tetragonal Fe3 Mn1 (P4/mmm) | DFT (LDA) | theoretical band-gap energy: 0.00 eV